According to HSE06 + spin-orbit coupling, free carriers (electrons) in Ga3CuAs2Se2 (space group No. 115) has a Seebeck coefficient at 300 K (doping 1e+18 per cm³) of -186 μV/K, a Seebeck coefficient at 300 K (doping 1e+19 per cm³) of -59 μV/K and a Seebeck coefficient at 300 K (doping 1e+20 per cm³) of -45 μV/K. According to HSE06 + spin-orbit coupling, p-type transport in MgCa2Sb2 (space group No. 36) has a Seebeck coefficient at 600 K (doping 1e+18 per cm³) of 460 μV/K, a Seebeck coefficient at 600 K (doping 1e+19 per cm³) of 269 μV/K and a Seebeck coefficient at 600 K (doping 1e+20 per cm³) of 119 μV/K.